Calculated properties

Cd4Zn2STe5 [P3m1] by r²SCAN (remark: doubtful) -> one-third of the trace of the high-frequency dielectric tensor 7.545, static refractive index n(0) averaged over directions 2.747
Ac2SeSCl2 [P-4m2] by r²SCAN -> one-third of the trace of the high-frequency dielectric tensor 4.446, static refractive index n(0) averaged over directions 2.108, refractive index difference ne − no 0.001